tetragonal Pt2NiMg (#123) by DFT-r2SCAN -> small-sphere absorption in water over the 400–700 nm range 16 μm²/μm³, small-sphere absorption in water over the 700–1350 nm range 3.4 μm²/μm³
SnSb (I4mm) by r²SCAN+rVV10 -> small-sphere absorption in water over the 400–700 nm range 7.4 μm²/μm³, small-sphere absorption in water over the 700–1350 nm range 2.9 μm²/μm³
cubic Pd4Ag3YO12 (#204) by DFT-r2SCAN -> small-sphere absorption in water over the 400–700 nm range 17 μm²/μm³, small-sphere absorption in water over the 700–1350 nm range 9.7 μm²/μm³
orthorhombic Ga2In2Ca5 (#64) by DFT-r2SCAN -> small-sphere absorption in water over the 400–700 nm range 26 μm²/μm³, small-sphere absorption in water over the 700–1350 nm range 7.7 μm²/μm³